r²SCAN gives tetragonal LaNiPdGe2 (space group P4/nmm, no. 129) a density of states at the Fermi level of 0.56 per eV per atom.

r²SCAN+rVV10 gives C20H16F8I4O4 (space group P-1) a carbon 2p occupation number per atom of 2.5, an occupied C 2p band centre relative to the VBM of -5.57 eV, a hydrogen 1s occupation number per atom of 0.7, an occupied H 1s band centre relative to the VBM of -5.27 eV, an oxygen 2p occupation number per atom of 4.5 and an occupied O 2p band centre relative to the VBM of -3.72 eV.

r²SCAN+U predicts that orthorhombic MgVO3 (space group Pnma, no. 62) has a highest spin moment in any atom-centred sphere of 0.78 Bohr magnetons, a mean spin-splitting energy over the uppermost 1 eV of the occupied bands of 0.012 eV, a mean spin splitting ⟨ΔE_s⟩ of the empty bands (lowest 1 eV) of 0.008 eV and a stabilization energy of the best altermagnetic state over the best competing magnetic state of 6.5 meV per magnetic atom.

r²SCAN predicts that tetragonal Ta2VRh (space group P4/mmm, no. 123) has an average volume of tantalum atoms by Bader partitioning of 16.1 Å3, an average volume of vanadium atoms by Bader partitioning of 11.7 Å3 and an average volume of rhodium atoms by Bader partitioning of 18.7 Å3.

r²SCAN predicts that orthorhombic YGaSi (space group Imma, no. 74) has an yttrium 4d density of states at the Fermi energy per eV per yttrium atom of 0.35, a gallium 4s density of states at the Fermi energy per eV per gallium atom of 0.015, a gallium 4p density of states at the Fermi energy per eV per gallium atom of 0.086 and a silicon 3p density of states at the Fermi energy per eV per silicon atom of 0.12.

r²SCAN+rVV10 shifted to the HSE06 gap predicts that K2NaNbSe4 (space group I-42m) has a n_o(589 nm) of 2.61 and a refractive index n in the crystallographic c direction at λ = 589 nm of 2.59.

r²SCAN gives orthorhombic Hf7B4C4 (space group Immm, no. 71) an interband imaginary permittivity ε″ at 3 eV of 18 and an interband imaginary permittivity ε″ at 5 eV of 8.0.

r²SCAN gives monoclinic Y8IrPd2 (space group C2/m, no. 12) a spin contribution to the total magnetic moment with SOC of 0.44 μB per formula unit.

r²SCAN+rVV10 gives tetragonal LaYBi (space group P4/nmm, no. 129) a formation energy per atom of -0.87 eV atom⁻¹.

r²SCAN + spin-orbit coupling predicts that monoclinic Cd2Ge3O8 (space group C2/m, no. 12) has a VB spin splitting of 0.00 meV, a k-linear spin-splitting coefficient of the valence band of 0.00 eV Å, a spin splitting of the conduction band of 0.00 meV and a spin-splitting coefficient α for conduction electrons of 0.00 eV Å.

r²SCAN gives hexagonal Sc2As (space group P-62m, no. 189) a magnetization M of 0.35 μ_B/atom.

r²SCAN predicts that Sr2Cu4AgSb3 (space group P-4m2) has a λ_dip (reflectance) of 530 nm and a R at the reflectance dip of 40 %.